Relaxed structures from a DFT study of cleavage through a sheet of Ga on Mo sites in the (100) plane of Mo (Im-3m); 2.52 Ga per nm² or 1 per 4 primitive cells of the plane, neutral cell, cut between atomic planes 1.58 Å apart

They can include metastable forms, forms that only their symmetry keeps from distorting, and reference structures, such as a clean host or a free molecule. Many lattices were held, and may come from another functional. Learned potentials proposed many of the starting structures, and made any amorphous part.

A slab (1 Ga and 39 Mo atoms), relaxed in r2SCAN with the first 8 atoms held:
40
Lattice="6.3028 0 0 0 6.3028 0 0 0 26.7" pbc="T T F"
Mo 1.576 1.575 12.553
Mo 4.727 1.575 12.553
Mo 1.576 4.727 12.553
Mo 4.727 4.727 12.553
Mo 0 0 14.128
Mo 3.152 0 14.128
Mo 0 3.151 14.128
Mo 3.152 3.151 14.128
Mo 1.399 1.399 6.359
Mo 4.905 1.746 6.36
Mo 4.549 4.548 6.363
Mo 1.747 4.904 6.36
Mo 3.159 0.007 7.797
Mo 3.138 3.138 7.794
Mo 0.007 3.158 7.797
Mo 6.294 6.293 7.796
Mo 1.572 1.571 9.406
Mo 4.729 1.576 9.407
Mo 1.577 4.728 9.407
Mo 4.725 4.724 9.408
Mo 3.149 3.148 10.956
Mo 6.301 3.149 10.96
Mo 3.15 6.301 10.96
Mo 6.299 6.298 10.965
Mo 1.581 1.58 15.729
Mo 4.727 1.577 15.727
Mo 1.578 4.726 15.727
Mo 4.727 4.726 15.727
Mo 0.002 0.001 17.236
Mo 3.155 0.003 17.249
Mo 0.004 3.154 17.249
Mo 3.154 3.153 17.311
Mo 1.559 1.558 18.905
Mo 4.751 1.558 18.902
Mo 4.75 4.749 18.902
Mo 1.559 4.751 18.902
Mo 0.001 0 20.228
Mo 3.157 0.007 20.251
Mo 0.008 3.157 20.251
Ga 3.159 3.158 20.42

A periodic cell of the crystal with a sheet of the guest (GaMo39), relaxed in r2SCAN with its height free:
{"group": "P4/mmm", "cell": {"a": 6.303, "c": 15.746}, "sites": [["Ga", "1d", 0.5, 0.5, 0.5], ["Mo", "1b", 0, 0, 0.5], ["Mo", "2e", 0, 0.5, 0.5], ["Mo", "2g", 0, 0, 0.1006], ["Mo", "2g", 0, 0, 0.2999], ["Mo", "2h", 0.5, 0.5, 0.101], ["Mo", "2h", 0.5, 0.5, 0.3031], ["Mo", "4i", 0, 0.5, 0.0999], ["Mo", "4i", 0, 0.5, 0.2997], ["Mo", "4j", 0.2499, 0.2499, 0], ["Mo", "8r", 0.2472, 0.2472, 0.3991], ["Mo", "8r", 0.2501, 0.2501, 0.2]]}
